ωB97M-V/SMD//B3LYP-D4 gives INT2 for Ti–O cleavage by H2SO4 in the TiO2 cluster model Ti(OH)3-OTi(OH)3 in aqueous solution (3 further explicit waters, etchant at 1 mol/L, its parts already together, a path on which the metal first binds the new group; at this point: with the bond whole and a new group other than water on the metal) a Wiberg bond index of the Ti–O bond to the leaving group of 0.56, an IAO charge on the central Ti atom of 1.43 e and an IAO partial charge of the leaving oxygen atom of -0.80 e.